Simulation summary

Ag1 Cl6 Cs2 Lu1 [Fm-3m, no. 225], neutral lutetium vacancy (V_Lu), 40-atom cell; PBEsol+D3 (remark: doubtful: the moment doesn't fit the electron count, so bands are partly filled on this k-mesh); total spin moment ms of the cell: 0.738 μ_B; largest local magnetic moment (spin contribution): 0.085 μ_B
hafnium trisulfide [P21/m, no. 11], ruthenium on the sulfur site (Ru_S) (site 2 of 3), 8.33% Ru; vdW-DF2; total spin moment ms of the cell: 2 μ_B; largest local magnetic moment (spin contribution): 1.300 μ_B
Be1 Cl3 Rb1 [Cmc21, no. 36], neutral fluorine interstitial (F_i), 30-atom cell; rMGGAC; total spin moment ms of the cell: 0.998 μ_B; largest local magnetic moment (spin contribution): 0.413 μ_B
CsCl-type cobalt monosilicide [Pm-3m, no. 221], indium on the cobalt site (In_Co), 12.5% In; r²SCAN-L (remark: doubtful); total spin moment ms of the cell: 2.56 μ_B
Cu3Mo2O9 [P-1], Zn substituting for Cu (site 1 of 3), 1 in 6; r²SCAN; total spin moment ms of the cell: 5 μ_B; largest local magnetic moment (spin contribution): 0.679 μ_B
Br4 Cr1 Li1, neutral antisite chromium on the lithium sublattice (Cr_Li) in a sheet, 36-atom cell; HISS; total spin moment ms of the cell: 23 μ_B; largest local magnetic moment (spin contribution): 3.724 μ_B
As4 Ga4 In1 N1 [Cm, no. 8], neutral gallium vacancy (V_Ga) (site 3 of 4), 30-atom cell; GGA-PBEsol (remark: doubtful: the moment doesn't fit the electron count, so bands are partly filled on this k-mesh); total spin moment ms of the cell: 0.504 μ_B; largest local magnetic moment (spin contribution): 0.066 μ_B
Al2 Co1 Fe1 [Pmma, no. 51], gallium on the aluminum site (Ga_Al) (next to 2 Co and 6 Fe), 1 in 16; vdW-DF2 (remark: doubtful: the result may owe much to the strain of another method's geometry); total spin moment ms of the cell: 3.291 μ_B; largest local magnetic moment (spin contribution): 1.100 μ_B
chalcopyrite cadmium silicon arsenide [I-42d, no. 122], hafnium on the cadmium site (Hf_Cd), 1 in 10; WC; total spin moment ms of the cell: 1.926 μ_B; largest local magnetic moment (spin contribution): 0.634 μ_B
Cu2ZnSnSe4 [I-42m], Mo substituting for Sn, 1 in 5; GGA-PBEsol; total spin moment ms of the cell: 1.926 μ_B; largest local magnetic moment (spin contribution): 1.237 μ_B
WAl5 [P6322], Fe substituting for Al (site 2 of 3), 1 in 40; r²SCAN (remark: doubtful); total spin moment ms of the cell: 3.078 μ_B
AlCl3, Zn substituting for Al in a sheet, 1 in 8; GGA-PBEsol; total spin moment ms of the cell: 1 μ_B; largest local magnetic moment (spin contribution): 0.088 μ_B
V3MnGa2C2 [P3m1], Ti substituting for Mn, 1 in 4; GGA-PBEsol (remark: doubtful); total spin moment ms of the cell: 4.621 μ_B
Al4 Co3 Ir1 [P4/mmm, no. 123], neutral antisite cobalt on the iridium sublattice (Co_Ir), 32-atom cell; LDA; total spin moment ms of the cell: 0.003 μ_B; largest local magnetic moment (spin contribution): 0.000 μ_B
SbTe [P-3m1], Mo substituting for Sb (site 1 of 3), 1 in 18; LDA; total spin moment ms of the cell: 2.999 μ_B; largest local magnetic moment (spin contribution): 1.981 μ_B
K2LiBO3 [P1], N substituting for O (site 3 of 3), 1 in 18; r²SCAN+rVV10; total spin moment ms of the cell: 1 μ_B; largest local magnetic moment (spin contribution): 0.474 μ_B
Cr1 Cs1 Te2 [R3m, no. 160], neutral antisite chromium on the tellurium sublattice (Cr_Te) (site 1 of 2), 28-atom cell; GGA-PBEsol; total spin moment ms of the cell: 29 μ_B; largest local magnetic moment (spin contribution): 3.944 μ_B
Al1 In6 P7 [Cm, no. 8], neutral phosphorus vacancy (V_P) (site 4 of 4), 28-atom cell; GGA-PBEsol (remark: doubtful: the moment doesn't fit the electron count, so bands are partly filled on this k-mesh); total spin moment ms of the cell: 0.853 μ_B; largest local magnetic moment (spin contribution): 0.061 μ_B
Br2 Cl1 In1 Sr1 [P21/m, no. 11], neutral chlorine vacancy (V_Cl), 30-atom cell; r²SCAN; total spin moment ms of the cell: 1 μ_B
At4 Hf1 [P-1, no. 2], neutral astatine vacancy (V_At) (1-fold site), 30-atom cell; r²SCAN+D3(BJ)-ATM; total spin moment ms of the cell: 1 μ_B; largest local magnetic moment (spin contribution): 0.323 μ_B
Ba2 O6 Se1 Sr1 [Fm-3m, no. 225], arsenic on the oxygen site (As_O), 1 in 24; r²SCAN; total spin moment ms of the cell: 1 μ_B; largest local magnetic moment (spin contribution): 0.318 μ_B
Ba5 Cr5 O14 [P-3m1, no. 164], fluorine on the oxygen site (F_O) (2-fold site), 1 in 14; GGA-PBEsol (remark: not the ground state); total spin moment ms of the cell: 11 μ_B; largest local magnetic moment (spin contribution): 2.079 μ_B
Cl1 Fr2 H1 [R-3m, no. 166], barium on the francium site (Ba_Fr), 1 in 14; GGA-PBEsol (remark: doubtful: the moment doesn't fit the electron count, so bands are partly filled on this k-mesh); total spin moment ms of the cell: 0.750 μ_B; largest local magnetic moment (spin contribution): 0.023 μ_B
Cu1 Ga1 O4 Pd1 [Imma, no. 74], neutral gallium vacancy (V_Ga), 28-atom cell; WC; total spin moment ms of the cell: 3 μ_B; largest local magnetic moment (spin contribution): 0.417 μ_B